DFT results

At the PBE level, CFTSe in No. 42 (-2.4% biaxial strain in (100), no Poisson relaxation) shows a DOS within ~0.4 eV of EF of 0.396 states/eV per atom, a maximum atom-resolved spin moment of 3.038 Bohr magnetons, an energy relative to the unstrained structure of 11.75 meV atom⁻¹ and an average in-plane stress (tensile positive) of -3.436 GPa.